DFT results

* ordered Sc₀.₁₂₅Ga₀.₈₇₅N [Cm]: r2SCAN shear modulus 95 GPa, Young's modulus 244 GPa
* ScSeS [P1̄]: r2SCAN+rVV10 shear modulus 34 GPa, Young's modulus 86 GPa
* L12 TiPd3 [Pm-3m]: r2SCAN shear modulus 93 GPa, Young's modulus 241 GPa
* Cu₃VTe₂Se₂ [Cmm2]: r2SCAN+rVV10 shear modulus 24 GPa, Young's modulus 59 GPa
* Tm₃Ir [Pnma]: r2SCAN shear modulus 26.5 GPa, Young's modulus 70.7 GPa
* Sr₃Sn₄ [Cmcm]: r2SCAN shear modulus 20 GPa, Young's modulus 51 GPa
* Ca₂InN [Cmcm]: PBEsol shear modulus 34 GPa, Young's modulus 82 GPa
* Be4Te3Se [P-4m2]: r2SCAN+rVV10 shear modulus 46 GPa, Young's modulus 111 GPa
* SbSe [P3̄m1]: r2SCAN+rVV10 shear modulus 21 GPa, Young's modulus 52 GPa
* Ca₂CuSb₂O₈ [C2/m]: r2SCAN+U shear modulus 41 GPa, Young's modulus 111 GPa
* CuHgSeI [Pna2₁]: r2SCAN+rVV10 shear modulus 12 GPa, Young's modulus 32 GPa
* Cu3Ge [Pm-3m]: r2SCAN shear modulus 51 GPa, Young's modulus 136 GPa